Computed values

* CaLa₂Se₄ in P2/m, no. 10, neutral La vacancy (site 2 of 2), 28-site supercell, all Δμ = 0 relative to the elemental phases: r²SCAN+D4 formation energy 9.41 eV
* MnFeGa₂ in P4/mmm, no. 123, neutral Fe on the Mn site, 32-site supercell, all Δμ = 0 relative to the elemental phases: PET-OMat-S (machine-learned potential) formation energy 0.27 eV
* Ga₄P₃As in Cc, no. 9, neutral interstitial O, 32-site supercell, all Δμ = 0 relative to the elemental phases: PBEsol+D3(BJ) (remark: doubtful: it includes the strain energy of another functional's geometry) formation energy -1.36 eV
* Ba₂GaBi₅ in I4mm, no. 107, neutral Ba vacancy, 32-site supercell, all Δμ = 0 relative to the elemental phases: DFT-HSE06 (remark: doubtful: it includes the strain energy of another functional's geometry) formation energy 2.49 eV
* Sc₈P₃S₄ in C2/m, no. 12, neutral S vacancy (site 3 of 3), 30-site supercell, all Δμ = 0 relative to the elemental phases: MACE-MPA-0 (machine-learned potential) formation energy 4.23 eV
* Ti2AlN in R3m, neutral Al interstitial, 28-atom cell, from the pure elements: SevenNet-l3i5 (machine-learned potential) (remark: doubtful: the cell, or its vacuum, may be too small for this result) formation energy 1.31 eV
* InAl2P3 in R3, neutral P vacancy (site 1 of 4), 48-atom cell, from the pure elements: DFT-r2SCAN formation energy 5.24 eV
* Sn4S3Se2Te3 in P3m1, neutral Sn vacancy (site 2 of 4), 36-atom cell, from the pure elements: GAM (remark: doubtful: it includes the strain energy of another functional's geometry) formation energy -0.92 eV